Simulation summary

- gas-phase reaction Al(acac)I2 → AlI2 + acac, acac: acetylacetonate: ωB97M-V//PBE0-D3(BJ) (remark: not checked against measurements) 298 K enthalpy of reaction 566.4 kJ mol⁻¹
- protonolysis reaction MoOCl4(g) + CH3OH(g) → MoO(CH3O)Cl3(g) + HCl(g): PW6B95-D3(BJ)//ωB97X-D3(BJ) (remark: the same calculation in ωB97M-V missed its lab check on transition metals' reaction enthalpies) H(products) − H(reactants) at 298 K -33.6 kJ mol⁻¹